With hybrid DFT (HSE06), we obtain for tetragonal ordered In0.5Al0.5As0.25Sb0.75 in P-4m2 (lattice fixed to that of In2Al2PSb3) (remark: without LO-TO splitting) a highest zone-center phonon of 344 cm⁻¹.

With DFT (r2SCAN), we obtain for trigonal SrBaSeSO8 in P3m1 a formation energy of -2.09 eV per atom.